First-principles data

DFT (PBE) predicts that V2S5 [Pbam] (at 10 GPa) has a magnetization M of 0.2 μ_B/atom. PET-MAD-S 1.6 (machine-learned potential) gives PdAuSn8 [C222] (-1.5% biaxial strain in the (001) plane) an atomic volume of 24 Å³ per atom. DFT (r2SCAN) gives a sheet of PtTe2 (+1.5% uniaxial strain along a shortest lattice vector) a theoretical direct band gap of 1.203 eV. MS2 predicts that WV3O8 [C2/m] has a magnetization M of 0.4 μ_B/atom. DFT (PBE) gives FeCo3B2 [Fmm2] a magnetization M of 0.9 μ_B/atom. DFT (PBEsol) gives NiAs-type RhBi [P63/mmc] a density of electronic states g(E) within roughly 0.2 eV on either side of the Fermi level of 0.612 states/eV per atom, an average electron speed at the Fermi level of 6.320 10⁵ m/s, a Drude ħω_p (rms average over x, y and z) of 6.281 eV, a basal-plane Drude plasma energy ħω_p of 6.629 eV, a free-carrier plasma energy in the c direction of 5.519 eV and a (ρλ)_avg over directions of 9.203 10⁻¹⁶ Ω m². DFT (PBE) predicts that Y$_{2}$Re$_{2}$AlSb [#38] (remark: doubtful: it includes the strain energy of another functional's geometry) has an E$_{form}$ of -0.3 eV per atom. HSE06@PBE gives a 2D sheet of ordered ZrS$_{0.25}$Se$_{1.75}$ (ε$_{biax}$ = -1.5% in plane) an E$_{vac}$ − E$_{CBM}$ of 4.8 eV.